HfTi₃Ru₂ [P4/mmm, tetragonal] by DFT-r2SCAN => free-carrier plasma frequency 3.90 eV, √⟨v_F²⟩ 3.84 ×10⁵ m/s, ρ_0λ product 13.3 ×10⁻¹⁶ Ω m², min. plasma freq. 3.17 eV, maximum plasma energy ħω_p 4.21 eV, ρ × λ (best axis) 11.6 ×10⁻¹⁶ Ω m²
Hf₂TiNi₃ [Pmmn, orthorhombic] by DFT-r2SCAN => free-carrier plasma frequency 3.56 eV, √⟨v_F²⟩ 3.46 ×10⁵ m/s, ρ_0λ product 14.6 ×10⁻¹⁶ Ω m², min. plasma freq. 2.13 eV, maximum plasma energy ħω_p 4.99 eV, ρ × λ (best axis) 7.40 ×10⁻¹⁶ Ω m²
Y2RuSi [P21/m] by DFT-r2SCAN => free-carrier plasma frequency 2.72 eV, √⟨v_F²⟩ 3.35 ×10⁵ m/s, ρ_0λ product 23.5 ×10⁻¹⁶ Ω m², min. plasma freq. 2.00 eV, maximum plasma energy ħω_p 3.45 eV, ρ × λ (best axis) 15.8 ×10⁻¹⁶ Ω m²
Sr₅Mg₄Ag [P4/mmm, tetragonal] by DFT-r2SCAN => free-carrier plasma frequency 4.23 eV, √⟨v_F²⟩ 5.17 ×10⁵ m/s, ρ_0λ product 16.6 ×10⁻¹⁶ Ω m², min. plasma freq. 4.05 eV, maximum plasma energy ħω_p 4.31 eV, ρ × λ (best axis) 15.9 ×10⁻¹⁶ Ω m²
Y₂RuPt [P4/mmm, tetragonal] by DFT-r2SCAN => free-carrier plasma frequency 4.12 eV, √⟨v_F²⟩ 7.32 ×10⁵ m/s, ρ_0λ product 22.3 ×10⁻¹⁶ Ω m², min. plasma freq. 3.47 eV, maximum plasma energy ħω_p 5.20 eV, ρ × λ (best axis) 14.8 ×10⁻¹⁶ Ω m²
Sc₃ZrIr [C2/m, monoclinic] by DFT-r2SCAN => free-carrier plasma frequency 2.65 eV, √⟨v_F²⟩ 2.47 ×10⁵ m/s, ρ_0λ product 19.0 ×10⁻¹⁶ Ω m², min. plasma freq. 1.81 eV, maximum plasma energy ħω_p 3.58 eV, ρ × λ (best axis) 11.2 ×10⁻¹⁶ Ω m²
PuCBr [C2/m, monoclinic] by r²SCAN+rVV10 => free-carrier plasma frequency 0.54 eV, √⟨v_F²⟩ 1.74 ×10⁵ m/s, ρ_0λ product 392 ×10⁻¹⁶ Ω m², min. plasma freq. 0.03 eV, maximum plasma energy ħω_p 0.90 eV, ρ × λ (best axis) 151 ×10⁻¹⁶ Ω m²
SrZnGa2Al [I-4m2] by DFT-r2SCAN => free-carrier plasma frequency 4.90 eV, √⟨v_F²⟩ 8.95 ×10⁵ m/s, ρ_0λ product 19.3 ×10⁻¹⁶ Ω m², min. plasma freq. 3.30 eV, maximum plasma energy ħω_p 5.54 eV, ρ × λ (best axis) 15.6 ×10⁻¹⁶ Ω m²
Y₃ZnAl [Cmcm, orthorhombic] by DFT-r2SCAN => free-carrier plasma frequency 1.74 eV, √⟨v_F²⟩ 2.15 ×10⁵ m/s, ρ_0λ product 39.5 ×10⁻¹⁶ Ω m², min. plasma freq. 1.51 eV, maximum plasma energy ħω_p 2.02 eV, ρ × λ (best axis) 32.8 ×10⁻¹⁶ Ω m²
BaNiTiS₃ [Cmcm, orthorhombic] by DFT-r2SCAN => free-carrier plasma frequency 1.18 eV, √⟨v_F²⟩ 2.07 ×10⁵ m/s, ρ_0λ product 80.5 ×10⁻¹⁶ Ω m², min. plasma freq. 0.29 eV, maximum plasma energy ħω_p 1.66 eV, ρ × λ (best axis) 43.8 ×10⁻¹⁶ Ω m²
LaY₂ScS₄ [P2/m, monoclinic] by DFT-r2SCAN => free-carrier plasma frequency 5.58 eV, √⟨v_F²⟩ 6.98 ×10⁵ m/s, ρ_0λ product 11.8 ×10⁻¹⁶ Ω m², min. plasma freq. 5.47 eV, maximum plasma energy ħω_p 5.78 eV, ρ × λ (best axis) 11.0 ×10⁻¹⁶ Ω m²
Nb₅Au₂ [I4/mmm, tetragonal] by DFT-r2SCAN => free-carrier plasma frequency 4.99 eV, √⟨v_F²⟩ 4.35 ×10⁵ m/s, ρ_0λ product 9.23 ×10⁻¹⁶ Ω m², min. plasma freq. 3.39 eV, maximum plasma energy ħω_p 5.62 eV, ρ × λ (best axis) 7.31 ×10⁻¹⁶ Ω m²
Ta₅Nb₄Pd₂ [C2/m, monoclinic] by DFT-r2SCAN => free-carrier plasma frequency 3.84 eV, √⟨v_F²⟩ 3.70 ×10⁵ m/s, ρ_0λ product 13.5 ×10⁻¹⁶ Ω m², min. plasma freq. 3.18 eV, maximum plasma energy ħω_p 4.38 eV, ρ × λ (best axis) 10.8 ×10⁻¹⁶ Ω m²
Mo₂Ru₃Ga [P4/mmm, tetragonal] by DFT-r2SCAN => free-carrier plasma frequency 6.55 eV, √⟨v_F²⟩ 5.30 ×10⁵ m/s, ρ_0λ product 6.56 ×10⁻¹⁶ Ω m², min. plasma freq. 4.62 eV, maximum plasma energy ħω_p 7.32 eV, ρ × λ (best axis) 5.22 ×10⁻¹⁶ Ω m²
BaSrAuZn [Amm2, orthorhombic] by DFT-r2SCAN => free-carrier plasma frequency 3.32 eV, √⟨v_F²⟩ 4.36 ×10⁵ m/s, ρ_0λ product 21.6 ×10⁻¹⁶ Ω m², min. plasma freq. 2.24 eV, maximum plasma energy ħω_p 3.87 eV, ρ × λ (best axis) 17.1 ×10⁻¹⁶ Ω m²
YCuAl₃ [I4mm, tetragonal] by DFT-r2SCAN => free-carrier plasma frequency 4.67 eV, √⟨v_F²⟩ 7.79 ×10⁵ m/s, ρ_0λ product 18.9 ×10⁻¹⁶ Ω m², min. plasma freq. 3.89 eV, maximum plasma energy ħω_p 5.01 eV, ρ × λ (best axis) 17.6 ×10⁻¹⁶ Ω m²